r2SCAN predicts that PdPt$_{3}$Sn$_{8}$ (No. 221) has a mixing enthalpy with respect to Fm-3m PtSn$_{2}$ and Fm-3m PdSn$_{2}$ of 3.069 meV/atom.